crystal & space group & functional & remark & energy of mixing from ScNbGe and ScNbSn in the P4/nmm structure [meV/atom] \\
\hline
ordered ScNbSn0.25Ge0.75 & I4mm & r2SCAN+rVV10 & doubtful: the cell and its end members may not have kept one structure & 16.95 \\
ordered ScNbSn0.75Ge0.25 & I4mm & HISS+SOC & doubtful: the cell and its end members may not have kept one structure & 16.65 \\